DFT results

## C₁₆H₂₀Co₃N₁₄O₁₂ (P1̄)
r²SCAN+rVV10 results
mh* along c: 6.2 m_e

## SrSb₂O₆ (strontium metaantimonate) (P6₃/mcm)
r2SCAN results
in-plane (ab) hole effective mass: 3.6 m_e
mh* along c: 1.3 m_e

## Li₃AlH₆ (lithium aluminum hexahydride) (P2₁/c)
r2SCAN results
hole effective mass at 14° from the normal to the bc plane: 1.3 m_e
effective hole mass parallel to b: 2.8 m_e
mh at 14° to [001]: 3.9 m_e

## C₁₆H₂₀Cl₂NiO₁₀ (P1̄)
r²SCAN+rVV10 results
hole effective mass at 3° from the normal to the bc plane: 2.0 m_e
effective hole mass along a direction 2 degrees from the crystallographic b axis: 14 m_e

## SrTi₄O₈ (C2/m)
r²SCAN+U results
effective hole mass parallel to b: 1.7 m_e
mh at 3° to [001]: 5.9 m_e

## Cd₂ScPaO₆ (R3)
r2SCAN results
in-plane (ab) hole effective mass: 5.1 m_e
mh* along c: 3.3 m_e

## Mg₂CrTaN₄ (P2/m)
r2SCAN results
hole effective mass at 12 degrees from the crystallographic a direction: 0.80 m_e
effective hole mass parallel to b: 2.0 m_e
effective hole mass along a direction tilted 12° from the normal to the a–b plane: 2.2 m_e

## CsGd(SeO₄)₂ (P3̄)
r2SCAN results
in-plane (ab) hole effective mass: 9.0 m_e
mh* along c: 10 m_e

## KMn₂InCl₈ (C2/m)
r²SCAN+U+rVV10 results
effective hole mass along a direction tilted 18° from the normal to the a–b plane: 4.7 m_e
effective hole mass parallel to b: 9.1 m_e
hole effective mass at 18 degrees from the crystallographic a direction: 19 m_e

## Sr₄GaTaO₈ (Cmmm)
r2SCAN results
hole effective mass along a: 1.0 m_e
effective hole mass parallel to b: 2.0 m_e
mh* along c: 14 m_e

## CeRhAs (Pnma)
r2SCAN results
mh* along c: 1.2 m_e
effective hole mass parallel to b: 1.9 m_e
hole effective mass along a: 14 m_e

## NdNbO₄ (neodymium niobate) (C2/c)
r2SCAN results
effective hole mass along a direction tilted 2° from the normal to the a–b plane: 1.4 m_e
hole effective mass at 2 degrees from the crystallographic a direction: 2.0 m_e
effective hole mass parallel to b: 8.0 m_e

## Ca₄Nb₂O₉ (P1)
r2SCAN results
hole mass 3° off [11̄1]: 1.9 m_e
hole mass 10° off [110]: 8.6 m_e
hole mass 10° off [11̄1̄]: 16 m_e

## ZrSnSe4 (Imm2)
r²SCAN+rVV10 results
mh* along c: 0.33 m_e
effective hole mass parallel to b: 0.76 m_e
hole effective mass along a: 1.6 m_e

## C₁₆H₂₁NO₂ (P2₁)
r²SCAN+rVV10 results
effective hole mass parallel to b: 5.7 m_e

## Sr₅N₂S₂ (C2/m)
r²SCAN+rVV10 results
effective hole mass parallel to b: 1.5 m_e
hole effective mass at 5° from the normal to the bc plane: 2.7 m_e
mh at 5° to [001]: 8.9 m_e

## Li3ReH6 (Cmc21)
r2SCAN results
mh* along c: 3.3 m_e
effective hole mass parallel to b: 4.6 m_e
hole effective mass along a: 37 m_e

## Ba₃InAl₂O₈ (C2/m)
r2SCAN results
hole effective mass at 15° from the normal to the bc plane: 1.9 m_e
effective hole mass parallel to b: 3.5 m_e
mh at 15° to [001]: 4.4 m_e

## PbNpBr₆ (R3̄)
r²SCAN+rVV10 results
in-plane (ab) hole effective mass: 3.4 m_e
mh* along c: 2.2 m_e

## NpS₂Cl₂ (C2/m)
r²SCAN+rVV10 results
hole mass 13° off [101]: 4.1 m_e
effective hole mass parallel to b: 14 m_e
hole mass 13° off [101̄]: 15 m_e

## AsP₃ (Pm)
r²SCAN+rVV10 results
hole effective mass at 8° from the normal to the bc plane: 0.18 m_e
mh at 8° to [001]: 1.1 m_e
effective hole mass parallel to b: 1.4 m_e

## seligmannite (PbCuAsS₃)
r2SCAN results
hole effective mass along a: 0.43 m_e
mh* along c: 1.9 m_e
effective hole mass parallel to b: 2.9 m_e

## Sr2GaNbO6 (I4/m)
r2SCAN results
in-plane (ab) hole effective mass: 2.7 m_e
mh* along c: 1.1 m_e

## Li₃ScBr₆ (lithium scandium bromide) (C2)
r²SCAN+rVV10 results
effective hole mass along a direction tilted 15° from the normal to the a–b plane: 1.4 m_e
effective hole mass parallel to b: 2.3 m_e
hole effective mass at 15 degrees from the crystallographic a direction: 2.4 m_e

## KCu₂H₃Se₂O₁₀ (C2/m)
r2SCAN results
effective hole mass parallel to b: 1.8 m_e
hole effective mass along a: 5.8 m_e

## Hg₂SiF₈ (C2/m)
r2SCAN results
mh* along c: 0.89 m_e
mh* normal to the bc plane: 42 m_e

## RaCoCl₄ (I4₁/amd)
r²SCAN+U+rVV10 results
in-plane (ab) hole effective mass: 17 m_e
mh* along c: 3.6 m_e

## AcOF (actinium oxyfluoride) (R3̄m)
r2SCAN results
in-plane (ab) hole effective mass: 1.4 m_e

## C₃₄H₂₆O₄ (P1̄)
r²SCAN+rVV10 results
hole mass 2° off [11̄0]: 1.8 m_e
mh at 4° to [001]: 6.0 m_e
hole mass 28° off [110]: 29 m_e

## La₅GdN₆ (P1)
r2SCAN results
effective mass of holes in the [011] direction: 0.32 m_e
hole mass 8° off [011̄]: 2.0 m_e
hole effective mass at 8° from the normal to the bc plane: 2.2 m_e

## BiNiRhO6 (P42nm)
r²SCAN+U results
in-plane (ab) hole effective mass: 3.8 m_e
mh* along c: 11 m_e

## PbMgCdO₄ (Imma)
r2SCAN results
mh* along c: 4.1 m_e
effective hole mass parallel to b: 4.7 m_e
hole effective mass along a: 4.8 m_e